Calculated properties

| compound | space group | method | volume [Å³/atom] |
|---|---|---|---|
| La2N2Te | #15 | DFT (r2SCAN) | 22.0 |